Simulation summary

r2SCAN gives MnCuCs2Cl6 (space group No. 139) a magnetic moment of 0.4 μB per atom.